Calculated properties

Task: estimate the DFT-r2SCAN result for dichromium boride in C2/m.
Answer: shear modulus 180 GPa, Young's modulus 449 GPa, Poisson ratio 0.25, density 6.81 g/cm³, hydrostatic bulk modulus 299 GPa and universal anisotropy index 0.21
In experiments on Cr2B (orthorhombic, Fddd), the density is 6.58 g/cm³ (theoretical density).

Q: What does r2SCAN+U give for Cr3B7O13I in F-43c?
A: The shear modulus is 109 GPa, the Young's modulus is 268 GPa, the Poisson ratio is 0.23, the density is 4.15 g/cm³, the hydrostatic bulk modulus is 166 GPa and the universal anisotropy index is 0.15.
Experiment gives it a density of 4.13 g/cm³ (cubic boracite, from X-ray cell, X-ray diffraction).

Task: estimate the DFT-r2SCAN result for Zr₂CuGa₃ in Cm.
Answer: shear modulus 75.7 GPa, Young's modulus 190 GPa, Poisson ratio 0.25, density 7.49 g/cm³, hydrostatic bulk modulus 128 GPa and universal anisotropy index 0.60

Q: What does DFT-r2SCAN give for Sr₂Ni₃Si₂ in Pmma?
A: The shear modulus is 38.0 GPa, the Young's modulus is 97.8 GPa, the Poisson ratio is 0.29, the density is 5.09 g/cm³, the hydrostatic bulk modulus is 75.6 GPa and the universal anisotropy index is 1.3.